Ho2O3 (C2/m, No. 12) was studied in PBEsol (remark: 4f levels left out), where its calculated band-gap energy equals 4.03 eV. Experiment gives Ho2O3 (Ia-3) a band gap of 5.42 eV.
O4TiV (Pc, No. 7) was studied in r2SCAN+U, where its magnetic moment per atom equals 0.17 μB per atom.
Within PBE, Al3Ce2Os (R-3m, No. 166) is found to have a formation energy of -0.44 eV atom⁻¹.
Y2CoN3 (Immm) was studied in r²SCAN, where its V/N equals 12.5 Å3/atom.